Simulation summary

* tetragonal La₂O₂Te(103) on a tetragonal LaOF(100) substrate, coincidence cell 2: r2SCAN+rVV10 work of separation 0.730 J m⁻², shortest interatomic distance across the interface 2.35 Å, interface dipole barrier 1.17 eV
* hexagonal MoS₂(0001) on a hexagonal GaN(0001)A substrate: r2SCAN+rVV10 work of separation 0.634 J m⁻², shortest interatomic distance across the interface 1.59 Å, interface dipole barrier 0.0874 eV
* Fm-3m Rh(100) on R-3m B6O(01-12), fit 2: r2SCAN+rVV10 (remark: this method failed a lab check: work of separation) work of separation 3.72 J m⁻²
* tetragonal WSi₂(001) on a rock-salt LiF(100) substrate: r2SCAN+rVV10 (remark: this method failed a lab check: work of separation) work of separation 0.369 J m⁻²
* Pm-3m ScAl3(100) on P21/m ZrSe3(001): r2SCAN+rVV10 with HSE06 band edges (remark: this method failed a lab check: a barrier's change between two metals on one substrate) Schottky barrier height for electrons 0.0992 eV, Schottky barrier height for holes 0.847 eV
* orthorhombic triiron boride [Pnma]: DFT (r2SCAN) total magnetic moment per atom 1.79 μB per atom
* Fm-3m Au(111) on Pbca HfO2(011): r2SCAN+rVV10 with HSE06 band edges (remark: this method failed a lab check: a barrier's change between two metals on one substrate) Schottky barrier height for electrons 3.20 eV, Schottky barrier height for holes 2.81 eV; vs experiment: Au on HfO2: Schottky barrier for electrons 3.7 eV (film, internal photoemission)
* α-Ge₃N₄(10-10)/cubic KMgF₃(100) interface: r2SCAN+rVV10 with HSE06 band edges VBO (film relative to the substrate) 3.82 eV, CBO (film relative to the substrate) -2.16 eV
* CaI₂/MoSi₂N₄ heterobilayer: r2SCAN+rVV10 with HSE06 band edges (remark: this method failed a lab check: barrier for holes) VBO (bottom layer relative to the top layer) 1.12 eV
* tetragonal Nb₃Si₂(110) on a rhombohedral GeTe(11-20) substrate: r2SCAN+rVV10 (remark: this method failed a lab check: work of separation) work of separation 2.39 J m⁻²
* cubic CdTe(110)/cubic BeSe(110) interface: r2SCAN+rVV10 with HSE06 band edges VBO (film relative to the substrate) 0.666 eV, CBO (film relative to the substrate) -1.38 eV
* ilmenite-type CaSnO₃(01-12) on a fluorite CaF₂(110) substrate: r2SCAN+rVV10 work of separation 1.09 J m⁻², shortest interatomic distance across the interface 2.06 Å, interface dipole barrier 0.708 eV
* fcc Au(100) on a rock-salt CdO(100) substrate: r2SCAN+rVV10 (remark: this method failed a lab check: work of separation) work of separation 1.27 J m⁻²
* monoclinic Ba₂Bi₂O₅(100) on a wurtz-stannite Cu₂CdSiS₄(010) substrate: r2SCAN+rVV10 work of separation 0.601 J m⁻², shortest interatomic distance across the interface 1.94 Å, interface dipole barrier -1.12 eV
* WSi₂N₄/HfSe₃ heterobilayer: r2SCAN+rVV10 with HSE06 band edges CBO (top layer relative to the bottom layer) 1.66 eV
* NiAl(110) deposited on baddeleyite-structured HfO₂(001): r2SCAN+rVV10 (remark: this method failed a lab check: a work of adhesion's change between two substrates) work of separation 1.29 J m⁻², work of adhesion W_ad (at most 2γ_metal) 1.29 J m⁻², contact angle 111 degrees
* tetragonal Ba₂HfS₄(110) on a rhombohedral Ba₂BiSbO₆(01-12) substrate: r2SCAN+rVV10 shortest interatomic distance across the interface 1.95 Å
* tetragonal Ti₅Si₄(001)/cubic RbAu(110) Schottky contact: r2SCAN+rVV10 with HSE06 band edges (remark: this method failed a lab check: a barrier's change between two metals on one substrate) Schottky barrier height for electrons -0.262 eV, Schottky barrier height for holes 0.442 eV
* cubic TiN(100) on an orthorhombic BaZnOS(010) substrate: r2SCAN+rVV10 (remark: this method failed a lab check: work of separation) work of separation 0.550 J m⁻²
* fcc Ag(111) on a β-FeSi₂(110) substrate, coincidence cell 2: r2SCAN+rVV10 shortest interatomic distance across the interface 2.41 Å, interface dipole barrier -0.307 eV
* cubic NbRuSb(110)/chalcopyrite CuAlTe₂(110) interface: r2SCAN+rVV10 with HSE06 band edges VBO (film relative to the substrate) 0.762 eV, CBO (film relative to the substrate) -0.356 eV
* rock-salt ErAs(100) on a cubic CdTe(100) substrate: r2SCAN+rVV10 (remark: this method failed a lab check: work of separation) work of separation 0.592 J m⁻²
* orthorhombic Ru₅Si₃(100) on a monoclinic B₄C(010) substrate: r2SCAN+rVV10 shortest interatomic distance across the interface 1.87 Å, interface dipole barrier -0.285 eV
* WSe2 on BiITe: r2SCAN+rVV10 with HSE06 band edges (remark: this method failed a lab check: barrier for holes) VBO (bottom layer relative to the top layer) -0.529 eV